{"compound": "carbon", "space_group": "No. 227", "system": "point defect Mg_C, charge -1, spin 1/2, about C3v symmetry, nucleus: Mg with 12 C at 1.83 to 2.57 Å, part of the defect, 1.88 Å from the atom with the most spin", "method": "DD-PBE0 on HSE06 geometries", "remark": "the isotropic part lacks core polarization", "isotropic hyperfine constant a(²⁵Mg) [MHz]": 9.09, "axial component b of the ²⁵Mg hyperfine tensor (A∥ = A_iso + 2b) [MHz]": -7.09}